{"compound": "trigonal KHgScBr₆", "space_group": "P3̄1c", "method": "r2SCAN+rVV10", "nearest neighbours (Sc–Br) [Å]": 2.66, "nearest neighbours (Hg–Br) [Å]": 2.81, "nearest neighbours (K–Br) [Å]": 3.22}